crystal, symmetry, system, method, remark, result
MgTi2Ir2Co2Al, P-4m2, -, PBEsol+DMFT, -, highest long-lived on-site d-electron moment in the paramagnetic (PM) phase 0.455 Bohr magnetons; maximum instantaneous local moment of a d shell 1.570 Bohr magnetons
SnGeSi2O8, P-4, "nitrogen on the oxygen site (next to 1 Si), 1 out of 16", TASK, -, total spin moment per cell 1 Bohr magnetons; maximum local spin moment 0.650 Bohr magnetons
yttrium manganese carbide YMnC2, P6_3/mmc, "(11-20) surface plane, 5.0 Å thick layer", DFT-PBEsol, doubtful: the result may have an error that comes from the set-up or the analysis, maximum local spin moment 1.734 Bohr magnetons
V4In2CN, P-3m1, "boron on the nitrogen site, 1 out of 4", DFT-HSE06, -, density of electronic states g(E) within roughly 0.4 eV on either side of the Fermi level 0.483 states/eV per atom
Sc-Co-Zn-Ga compound Sc4CoZnGa2, R-3m, "neutral cobalt-on-zinc antisite, 32-site supercell", DFT-PBEsol, -, density of electronic states g(E) within roughly 0.4 eV on either side of the Fermi level 0.579 states/eV per atom; electron spin polarization in an energy window around EF 2.75 %; total spin moment per cell 2.659 Bohr magnetons; maximum local spin moment 1.011 Bohr magnetons
AgCu3, Imma, -, DFT-r2SCAN, -, mean atomic volume 12.9 Å³/atom
ZrTe2 (zirconium ditelluride), R-3m, "2D sheet, 4L", HSEsol+SOC, doubtful, vacuum work function 4.95 eV
TiCoNiZn, I-4m2, "(100) surface, 5.8 Å film", DFT-PBEsol, -, E_surf 2.42 J m-2